{"formula": "alpha-Al2O3", "sg": "R-3c", "case": "Ni on Al's site, charge -2, spin 1/2, about C1 symmetry", "xc": "PBEsol on HSE06 geometries", "summed spin population Σρ(Al) [electrons]": 0.00, "summed spin population Σρ(Ni) [electrons]": 0.90, "summed spin population Σρ(O) [electrons]": 0.10}